Computed values

PET-OMat-S (machine-learned potential) predicts that TaTi5 (space group P6/mmm) has an atomic volume of 17.4 Å³/atom.
MACE-MPA-0 (machine-learned potential) gives Ag3Cu4 intermetallic (space group Fmmm) an atomic volume of 14.6 Å³/atom.